Computed values

r2SCAN+rVV10 predicts that the band of the O-H stretch of weakly hydrogen-bonded OH bonded to B (one mode per cell) at the reacting site before the step B-O-H* + HfCl4 → B-O-HfCl3* + HCl (earlier: BCl3 binds at O-H and loses Cl as HCl, then H2O replaces the grafted group's Cl with OH, releasing HCl (twice)) on α-cristobalite SiO$_2$(101) slab bearing 4.9 single silanols (≡Si-OH) per square nanometer of surface (1.6 nm² cell) has an average length of the stretching bonds of 0.967 Å, a bond-parallel Cartesian force constant k$_∥$ between the two bonded atoms of 47.1 eV/Å² and a H···O hydrogen bond distance of 2.39 Å.